Calculations on Ca2Pt3O8 (space group R-3m) with r²SCAN yield a calculated minimum vertical gap between the valence and conduction bands of 1.60 eV. Calculations on SnGe2Te3 (space group P3m1) with r²SCAN+rVV10 yield a V/N of 28.7 Å³/atom.